Q: What does HSE06 hybrid DFT give for a (0001) slab of Nb₃W [R3̄m] (3.7 Å thick film) (remark: doubtful: it includes the strain energy of another functional's geometry)?
A: The specific surface energy is 2.84 J m-2.

Q: What does r2SCAN meta-GGA give for substitutional Zn on the Hg site (Zn(Hg)) in a sheet of ordered Cd₀.₅Hg₀.₅Te (sublattice concentration 1/8)?
A: The ionization potential is 5.75 eV.